DFT results

| compound | space group | case | functional | E_surf [J/m^2] |
|---|---|---|---|---|
| silicon disulfide(1 0 0) surface | P21/c | - | r²SCAN+rVV10 | 0.1 |
| half-Heusler SnNiTh(1 1 0) surface | - | NM calculation | DFT-r2SCAN | 1.5 |